Task: estimate the r2SCAN meta-GGA result for MgCuBi [#186].
Answer: bare plasma frequency ωpl 2.94 eV, RMS Fermi velocity 6.31 ×10⁵ m/s, product of resistivity and mean free path 36.8 ×10⁻¹⁶ Ω m², ħω_p,min 2.89 eV, largest principal plasma frequency 3.03 eV and product of resistivity and electron mean free path along the most favourable axis 35.0 ×10⁻¹⁶ Ω m²